Calculated properties

YMoB4 in Pbam, no. 55 by DFT-r2SCAN → total magnetic moment per atom 0.0 μB/atom
Zr3TiNb4O12N4 in P1 by DFT-HSE06 → mean atomic volume 11 Å3/atom
ScInS2 in R-3m, no. 166 by DFT-r2SCAN → E_f -1.5 eV/atom
LiCu2Zn2Al7 in P4/mmm, no. 123 by DFT-r2SCAN → mean atomic volume 15 Å3/atom